Q: What does WC give for K3Cl2Br (P-3m1, no. 164) (remark: doubtful: it includes the strain energy of another functional's geometry)?
A: The E_form is -2.1 eV per atom.

Q: What does LAK give for NaCu3O2 (P-3m1, no. 164) (remark: doubtful: it includes the strain energy of another functional's geometry)?
A: The E_form is -0.8 eV per atom.

Task: estimate the r2SCAN result for Mg3Pt2Cu (P4/mmm, no. 123).
Answer: E_form -0.6 eV per atom

Task: estimate the GAM result for Al5N2P3 (R3m, no. 160).
Answer: E_form 0.1 eV per atom

Task: estimate the rSCAN result for Rh2ZnGe (Fm-3m, no. 225).
Answer: E_form -0.5 eV per atom

Q: What does r2SCAN give for In5Ga3N8 (Cm, no. 8)?
A: The E_form is -0.2 eV per atom.

Task: estimate the r²SCAN+SOC result for Sn4SSe3 (Pmmm, no. 47).
Answer: E_form -0.4 eV per atom

Q: What does PBEsol give for PtCuPS2 (Cmc2_1, no. 36)?
A: The E_form is -0.5 eV per atom.

Q: What does r²SCAN+rVV10 give for HfCoGe (P4/nmm, no. 129)?
A: The E_form is -0.6 eV per atom.

Task: estimate the AM05 result for Mg4STe3 (R3m, no. 160) (remark: doubtful: it includes the strain energy of another functional's geometry).
Answer: E_form -0.9 eV per atom

Task: estimate the HSE06 result for Ge3STe5 (P3m1, no. 156) (remark: doubtful: it includes the strain energy of another functional's geometry).
Answer: E_form 0.2 eV per atom

Q: What does mBEEF give for SrCaAg2Cu2Si4 (C222, no. 21)?
A: The E_form is -0.3 eV per atom.

Task: estimate the r2SCAN result for Sr2LuAsO6 (C2/m, no. 12).
Answer: E_form -2.9 eV per atom

Q: What does MACE-MPA-0 (machine-learned potential) give for BaCa (R-3m, no. 166)?
A: The E_form is 0.1 eV per atom.

Q: What does LDA give for TeAsBr (P6_3mc, no. 186)?
A: The E_form is -0.4 eV per atom.

Q: What does HSE06 give for NiIn2 (Fm-3m) (remark: doubtful: it includes the strain energy of another functional's geometry)?
A: The E_form is -0.2 eV per atom.

Q: What does HSE06 give for Hg2Zn3S2Se3 (R3m)?
A: The E_form is -0.6 eV per atom.

Task: estimate the r2SCAN result for Nb4Rh4SbP3 (P-43m, no. 215).
Answer: E_form -0.5 eV per atom

Q: What does HSE06 give for Ca2Cu3Sn (R-3m, no. 166) (remark: doubtful: it includes the strain energy of another functional's geometry)?
A: The E_form is -0.2 eV per atom.

Task: estimate the PET-MAD-S 1.6 (machine-learned potential) result for IrGa2 (P-62m, no. 189).
Answer: E_form -0.4 eV per atom

Q: What does PET-MAD-S 1.6 (machine-learned potential) give for Sn3Ge3N8 (R-3m, no. 166)?
A: The E_form is 0.0 eV per atom.

Q: What does r2SCAN give for HfAgCu (P4/nmm, no. 129)?
A: The E_form is 0.0 eV per atom.

Q: What does BEEF-vdW give for Rb3BiSe4 (I-43m, no. 217)?
A: The E_form is -0.8 eV per atom.

Task: estimate the BEEF-vdW result for TaNbCSe2 (P3m1, no. 156).
Answer: E_form -0.8 eV per atom

Task: estimate the optB88-vdW result for InGaAl3N5 (R3m, no. 160) (remark: doubtful: it includes the strain energy of another functional's geometry).
Answer: E_form -1.1 eV per atom

Q: What does MACE-MPA-0 (machine-learned potential) give for KRhS2 (P-3m1)?
A: The E_form is -0.7 eV per atom.

Q: What does optB86b-vdW give for Ag2MgHgF6 (R-3, no. 148) (remark: doubtful: it includes the strain energy of another functional's geometry)?
A: The E_form is -1.9 eV per atom.

Q: What does PBEsol give for TiMoCN (P-6, no. 174)?
A: The E_form is -0.6 eV per atom.

Task: estimate the PBEsol result for NaAg3ZrS4 (P-43m).
Answer: E_form -0.8 eV per atom

Q: What does r2SCAN give for Sc2InGaN4 (Cmmm, no. 65)?
A: The E_form is -1.1 eV per atom.

Q: What does PET-OMat-S (machine-learned potential) give for ScZrCo4 (F-43m)?
A: The E_form is -0.3 eV per atom.

Q: What does r2SCAN give for Li3AgCl4 (I-42m, no. 121)?
A: The E_form is -1.7 eV per atom.